First-principles data

- bilayer of GaSe-type GaInSe2 (Se-Ga-In-Se from the bottom) on GaSe-type GaInSe2 (Se-In-Ga-Se from the bottom) in AbbA BaaB stacking, sites labeled bottom to top, uppercase for anions and lowercase for cations: rev-vdW-DF2 (remark: not checked against measurements) computed band gap 1.0 eV
- a 6-layer stack of WSe2 in AbA CaC AbA CaC AbA BcB stacking, sites lettered from the bottom, anions in capitals: DFT (LDA) (remark: not checked against measurements) computed band gap 1.0 eV
- polar orthorhombic (Pca21) ZrO2 with Ba on 6.25% of the cation sites and compensating vacancies on 3.12% of the O sites, clamped to the polar phase's (001) plane at 0% biaxial strain, in its own lowest orientation, one quasi-random Zr30Ba2O62 cell: HSE06 on r²SCAN+rVV10 geometries (remark: not checked against measurements) computed band gap (counting any defect levels) 5.2 eV
- monoclinic (P21/c) ZrO2 with Zn on 6.25% of the cation sites and Mo on 6.25% of the cation sites, stress-free, one quasi-random Zr28Zn2Mo2O64 cell: HSE06 on r²SCAN+rVV10 geometries (remark: not checked against measurements) computed band gap (counting any defect levels) 3.2 eV
- wurtzite AlN co-doped with Li (12.5% of cation sites) and V (12.5% of cation sites), σ = 0, Al36Li6V6N48 SQS (one configuration), homogeneous P reversal, wurtzite → h-BN-like → inverted wurtzite: HSE06 on r²SCAN+rVV10 geometries (remark: a structure wasn't relaxed in its final electronic state; a structure has almost no gap, so the k-mesh may be too coarse; an electronic state is unsure) computed band gap (at the transition state) 0.7 eV
- wurtzite AlN co-doped with Ga (16.7% of cation sites) and Y (16.7% of cation sites), σ = 0, Al32Ga8Y8N48 SQS (one configuration), homogeneous P reversal, wurtzite → h-BN-like → inverted wurtzite: HSE06 on r²SCAN+rVV10 geometries computed band gap (at the transition state) 3.2 eV
- Mg-Ti co-doped h-BN-like AlN (8.33% Mg, 8.33% Ti of cation sites), constrained to be planar, epitaxially strained to the (0001) plane of the wurtzite phase at +3% biaxial strain, single Al40Mg4Ti4N48 SQS: DFT-r2SCAN (remark: the same calculation in HSE06 missed its lab check) computed band gap (counting any defect levels) 1.4 eV
- monolayer PbGeSe2 in the SnS structure, Ge and Se on top, Pb and Se at the bottom, structure relaxed starting from a polar configuration: HSE06 on r²SCAN+rVV10 geometries (remark: not checked against measurements; another form is lower than the polar one) computed band gap 1.5 eV
- tetragonal (P42/nmc) HfO2 co-doped with 6.25 at.% Sc and 6.25 at.% V (cation basis), fully relaxed, single Hf28Sc2V2O64 SQS: DFT-HSE06 (remark: not checked against measurements; the tetragonal cell is distorted, and is tetragonal only on average) computed band gap (counting any defect levels) 4.1 eV
- zincblende ZnS with 16.7% Mg cation substitution, fully relaxed, single Zn40Mg8S48 SQS: DFT-r2SCAN (remark: the same calculation in HSE06 missed its lab check) computed band gap (counting any defect levels) 2.9 eV
- antipolar orthorhombic (Pbca) HfO2 co-doped with 6.25 cat.% Sc and 3.12 cat.% W, fully relaxed, single Hf29Sc2WO64 SQS: HSE06 on r²SCAN+rVV10 geometries (remark: not checked against measurements) computed band gap (counting any defect levels) 4.0 eV
- polar orthorhombic (Pca21) ZrO2 with N on 1.56% of the anion sites and H on 1.56% of the anion sites, stress-free, Zr32O62NH cell, uniform polarization reversal through the tetragonal structure: HSE06 on r²SCAN+rVV10 geometries computed band gap (at the transition state) 5.2 eV
- perovskite CaTiO3 with 1 Ca replaced by Na and 1 Ti by Ta in a supercell of 8 formula units, single SQS, zero stress, space group P1: HSE06 on r²SCAN+rVV10 geometries (remark: not checked against measurements) computed band gap 4.0 eV
- rutile TiO2 supercell (16 formula units) with 2 La and 1 W substituting for Ti atoms, most stable configuration found, fully relaxed cell, P1 symmetry: HSE06 on r²SCAN+rVV10 geometries (remark: not checked against measurements; the rutile cell is partly reconstructed; the rutile cell can't hold a distortion that may lower it) computed band gap 3.8 eV
- wurtzite Al0.75Sc0.25N co-doped with Ca (4.17% of cation sites) and Si (4.17% of cation sites), fully relaxed, single Al32Sc12Si2Ca2N48 SQS: HSE06 on r²SCAN+rVV10 geometries (remark: this method missed its lab check) computed band gap (counting any defect levels) 4.2 eV
- anion-doped polar o-ZrO2 with 3.12% of the anion sites occupied by C and 3.12% of the O sites vacant as charge compensation, Zr32C2O60 cell at its equilibrium lattice parameters: DFT-HSE06 (remark: not checked against measurements) computed band gap (counting any defect levels) 3.3 eV
- non-polar orthorhombic (Pbcn) HfO2 with Pr on 6.25% of the cation sites and compensating vacancies on 1.56% of the O sites, stress-free, one quasi-random Hf30Pr2O63 cell: HSE06 on r²SCAN+rVV10 geometries (remark: not checked against measurements; 4f levels left out) computed band gap (counting any defect levels) 4.9 eV
- perovskite CaTiO3 with 2 Na for Ca and 2 Ta for Ti in 8 formula units, one quasi-random cell, stress-free, space group P1: DFT (LDA) (remark: not checked against measurements) computed band gap 2.5 eV
- polar o-ZrO2 co-doped with cation-site La (3.12%) and anion-site H (1.56%), unstressed, a single quasi-random Zr31LaO63H supercell, uniform P reversal in which polar and spacer layers trade places: HSE06 on r²SCAN+rVV10 geometries computed band gap (at the transition state) 5.6 eV
- antipolar orthorhombic (Pbca) ZrO2 co-doped with 6.25 cat.% Al and 3.12 cat.% W, fully relaxed, single Zr29Al2WO64 SQS: DFT-PBEsol (remark: not checked against measurements) computed band gap (counting any defect levels) 2.7 eV
- polar orthorhombic (Pca21) HfO2 with Ca on 6.25% of the cation sites and compensating vacancies on 3.12% of the O sites, (001) film, +2% biaxial strain, Hf30Ca2O62 SQS cell, homogeneous polarization switching via Pbcm with O crossing the cation planes: HSE06 on r²SCAN+rVV10 geometries computed band gap (at the transition state) 4.9 eV
- rock salt GaN with Li on 4.17% of the cation sites and Ti on 8.33% of the cation sites, stress-free, one quasi-random Ga42Ti4Li2N48 cell: r²SCAN+rVV10 (remark: the same calculation in HSE06 missed its lab check) computed band gap (counting any defect levels) 1.6 eV
- In:ZrO2 in the antipolar Pbca phase, 6.25 cation% In, with compensating V_O on 1.56% of O sites, polar-phase (001) in-plane lattice, ε∥ = 0%, this phase in its lowest-energy epitaxial orientation, single quasirandom Zr30In2O63 supercell: HSE06 on r²SCAN+rVV10 geometries (remark: not checked against measurements) computed band gap (counting any defect levels) 5.0 eV
- wurtzite ZnO with Zr on 4.17% of the cation sites and compensating vacancies on 4.17% of the cation sites, stress-free, one quasi-random Zn44Zr2O48 cell, lowest unconstrained path found for polarization reversal in 48 formula units: HSE06 on r²SCAN+rVV10 geometries computed band gap (at the transition state) 2.4 eV
- polar orthorhombic (Pca21) HfO2 with Ca on 3.12% of the cation sites and Ta on 6.25% of the cation sites, stress-free, one quasi-random Hf29Ta2CaO64 cell, uniform polarization reversal with oxygen crossing the cation planes, through Pbcm: HSE06 on r²SCAN+rVV10 geometries computed band gap (at the transition state) 5.3 eV
- polar orthorhombic (Pca21) HfO2 with Sr on 6.25% of the cation sites and compensating vacancies on 3.12% of the O sites, (001) thin film, in-plane biaxial strain 0%, one Hf30Sr2O62 quasirandom supercell, homogeneous ferroelectric switching with the path passing through the tetragonal polymorph: HSE06 on r²SCAN+rVV10 geometries (remark: the tetragonal structure is distorted) computed band gap (at the transition state) 5.5 eV
- polar orthorhombic (Pca21) HfO2 with Lu on 6.25% of the cation sites and compensating vacancies on 1.56% of the O sites, (001) film, +2% biaxial strain, one Hf30Lu2O63 SQS: HSE06 on r²SCAN+rVV10 geometries (remark: not checked against measurements) computed band gap (counting any defect levels) 5.0 eV
- polar orthorhombic (Pca21) Hf0.5Zr0.5O2 with uncompensated vacancies on 1.56% of the O sites, (001) film at +2% biaxial strain, one quasi-random Hf16Zr16O63 cell, lowest unconstrained path found for polarization reversal in 32 formula units: HSE06 on r²SCAN+rVV10 geometries (remark: the saddle is unconfirmed) computed band gap (at the transition state) 2.4 eV
- Ca-Zr co-doped h-BN-like AlN (16.7% Ca, 16.7% Zr of cation sites), constrained to be planar, epitaxially strained to the (0001) plane of the wurtzite phase at +1% biaxial strain, single Al32Ca8Zr8N48 SQS: HSE06 on r²SCAN+rVV10 geometries (remark: this method missed its lab check) computed band gap (counting any defect levels) 1.6 eV
- a parallel bilayer of MgBr2 on HfSe2 in AbC BcA stacking, sites lettered from the bottom, anions in capitals, strained to a common lattice: optB86b-vdW (remark: not checked against measurements) computed band gap 0.6 eV
- perovskite SrZrO3 supercell of 8 formula units with 1 Zr replaced by Sc and another 1 by Nb, stress-free P-1 cell, most stable atomic arrangement found: DD-PBE0 on r²SCAN+rVV10 geometries (remark: not checked against measurements) computed band gap 4.9 eV
- layered hexagonal (held flat) Al0.67Sc0.33N with Zn on 2.08% of the cation sites and Ti on 2.08% of the cation sites, stress-free, one quasi-random Al30Sc16TiZnN48 cell: HSE06 on r²SCAN+rVV10 geometries (remark: this method missed its lab check) computed band gap (counting any defect levels) 2.7 eV